First-principles data

## Mg1 O2 Zn1 (Pmc2_1), Ag incorporated on the Mg sublattice, alloy with an ordered atomic arrangement
r2SCAN meta-GGA results
distance from the Ag atom to its nearest neighbour, O (charge +1): 2.13 Å
displacement of the Ag atom from the lattice site (charge +1): 0.10 Å
distance from the Ag atom to its nearest neighbour, O (charge 0): 2.11 Å
displacement of the Ag atom from the lattice site (charge 0): 0.30 Å
distance from the Ag atom to its nearest neighbour, O (charge -1): 2.30 Å
displacement of the Ag atom from the lattice site (charge -1): 0.23 Å

## Rh1 Si1 (Pnma), Ag diffusing by the vacancy mechanism, Rh-substitutional, in a pair with V_Rh, axes chosen so that c > a > b
optB86b-vdW on r2SCAN geometries results
remark: the same calculation in r2SCAN missed its lab check; an upper bound
activation energy of diffusion at a fixed vacancy concentration: 2.65 eV

## gaseous SiOI2, name: diiodooxosilicon
binary-encounter-Bethe (BEB) theory on Hartree-Fock orbitals with an ωB97M-V threshold results
remark: this method missed its lab check
peak total electron-impact ionization cross section: 13.3 Å²

## a parallel bilayer of CdI2-type ZnBr2 on SnS2 in AbC BcA stacking, sites lettered from the bottom, anions in capitals, strained to a common lattice
HSE06-D3(BJ) on r2SCAN+rVV10 geometries results
remark: not checked against measurements; sensitive to the layer spacing, which this method didn't relax
energy relative to AbC AbC stacking: 5.73 meV per unit cell

## rutile TiO2 (P42/mnm), Ir on Ti's site, net spin 3 μB at charge +2 and 2 μB at charge +1
HISS results
remark: depends on the cell's size; this method missed its lab check
transition level above valence band (+2/+1): 1.24 eV
transition level below conduction band (+2/+1): 2.91 eV

## N on O's site with added H near the interface of amorphous Al2O3 on β-Ga2O3(-201), 1.1 Å into the β-Ga2O3 from interface 1
HSE06 hybrid DFT results
remark: one site in one model
net spin moment (charge state 0): 0.00 μB

## single Rh interstitial in amorphous SiOₓ, x = 1.75, charge q = 0, average of all cells
r2SCAN meta-GGA results
remark: the glass is a bond-switching model
net spin moment (at the transition state of migration): 1 μB
distance from Rh to its nearest atom (at the transition state of migration): 2.22 Å
strain energy of the glass (at the transition state of migration): 0.75 eV

## a parallel bilayer of GaSe-type InS sliding from AbbA BccB to AbbA CaaC stacking, sites lettered from the bottom, anions in capitals
rev-vdW-DF2 results
remark: not checked against measurements
energy of a shear domain wall (Frenkel-Kontorova model): 0.670 eV/nm
energy of a tensile domain wall (Frenkel-Kontorova model): 1.120 eV/nm
width of a tensile domain wall (Frenkel-Kontorova model): 5.53 nm

## solution-phase oxidation by HO2⁻ of the Si–Ge linkage in Si(OH)3–Ge(GeH3)3 (a cluster mimicking SiGe, with water as solvent), with 3 extra water molecules treated explicitly, 1 mol L⁻¹ etchant, oxidation via a multistep mechanism
ωB97M-V/SMD//B3LYP-D4 results
remark: this method missed its lab check; a structure keeps a stray imaginary mode; ωB97M-V's barriers for Ge and SiGe are far above those from measured etch rates
Gibbs energy barrier at 25 °C (largest rise from the reactants or any minimum reached first): 34.4 kJ/mol
log10 of the Eyring rate per bond in s⁻¹ (25 °C, 1 mol/L of etchant): 6.8

## Al3 Hf1 (I4/mmm), Hf interstitial, tetragonal D0_22-ordered, space group I4/mmm (No. 139)
DFT (PBEsol) results
remark: the same calculation in r2SCAN missed its lab check on diffusion in compounds; its lowest form is Hf on Al's site plus Al interstitial; a lower path may exist
saddle-point energy relative to the unreconstructed defect (along c): 1.05 eV

## monoclinic ZrO2, complex formed by Ca incorporated on the Zr sublattice and H in an interstitial position, charge -1, atom: Ca with 1 H at 2.19 Å and 7 O at 2.25 to 2.38 Å, part of the defect
HSE06 ΔSCF on r2SCAN geometries results
remark: such values missed their lab check, which had only other elements
core-level Ca 2p binding-energy shift (relative to Ca on Zr's site at charge -2): 0.36 eV

## otherwise H-covered Si(001)-2×1 with unrebonded SB steps, reaction GeCl4(g) → GeCl3* + Cl* (dissociative adsorption) at two neighbouring atoms of a step's edge (bare Si and bare Si), 4.73 nm² cell
r2SCAN+rVV10 results
remark: not checked against measurements
adsorption energy before reaction (negative if bound): -0.41 eV
reaction energy (from the separated reactants to the product): -2.88 eV

## regular Si-Si bond with added NH near the interface of SiO2 on relaxed Si0.25Ge0.75(001), at a depth of 0.7 Å in the Si0.25Ge0.75 from interface 2
HSE06 hybrid DFT results
remark: one site in one model; its rebonding leaves an atom further out short of a bond; this method missed its lab check
isotropic Si-29 hyperfine coupling of the atom with the most spin (charge state -1): -430.5 MHz

## N vacancy in the near-interface region of Si3N4 on polar-face GaN, a-Si3N4/GaN(000-1) N-face, interface 2, 2.2 Å into the a-Si3N4, site bonded to 3 Si
TASK results
remark: one site in one model; shallow levels aren't counted; a nearby site is lower; a lower state of another sort isn't counted; its rebonding leaves an atom further out short of a bond
stable charge with the Fermi level at the VBM of GaN: 3 e
stable charge with the Fermi level at the CBM of GaN: 1 e

## amorphous InGaZnO_x (In/Ga/Zn molar ratio 4/1/1), O atom (neighbours Ga at 1.90 Å (which has 3 O), In at 2.12 Å (5 O), In at 2.47 Å (6 O); 3.36 Å from the defect) at an O vacancy holding one H (charge 0; as H on metal; the missing O was bonded to 3 In; nearest metals In at 1.9 Å, In at 2.3 Å, In at 2.8 Å, In at 3.1 Å and Ga at 3.1 Å)
HSE06 on r2SCAN geometries results
remark: a learned potential made the glass; the structure isn't a minimum in HSE06; this form is never the stable one in HSE06
net s spin on the atom (in its PAW sphere): 0.008 electrons
net p spin on the atom (in its PAW sphere): 0.091 electrons

## theta-Al2O3, complex formed by Hf incorporated on the Al sublattice and Si incorporated on the Al sublattice, charge -1, spin 1/2, on the Al site with 4 O at a mean 1.77 Å and the Al site with 6 O at a mean 1.93 Å, about Cs symmetry, nucleus: Si with 4 O at 1.68 to 2.11 Å, part of the defect, 2.63 Å from the atom with the most spin
r2SCAN on HSE06 geometries results
net spin on the atom (in its Voronoi cell): 0.013 electrons